{"compound": "ordered Ba0.5Sr0.5Ga2", "space_group": "P6/mmm, no. 191", "method": "r2SCAN meta-GGA", "electron-phonon resistivity at 300 K [μΩ-cm]": 48.7}
{"compound": "La2MgO2", "space_group": "I4/mmm, no. 139", "method": "DFT (PBEsol)", "remark": "doubtful", "electron-phonon resistivity at 300 K [μΩ-cm]": 98.4}
{"compound": "Pd2AgZn6", "space_group": "P-62m", "method": "DFT (PBEsol)", "electron-phonon resistivity at 300 K [μΩ-cm]": 9.6}
{"compound": "CoPtSi4", "space_group": "P4/mmm", "system": "at 3 GPa", "method": "r2SCAN meta-GGA", "electron-phonon resistivity at 300 K [μΩ-cm]": 14.0}